Calculated properties

LDA gives cubic silver tetracyanoborate in P4̄3m (under uniaxial strain of +2.25% in the [111] direction, other dimensions fixed) a strain energy per atom of 1.681 meV atom⁻¹ and a uniaxial stress (tension positive) of 1.349 GPa.
PET-OMAD-S (machine-learned potential) gives ZrTaTiSi6 in P2 (remark: without LO-TO splitting) a top zone-centre optical mode of 377 cm⁻¹.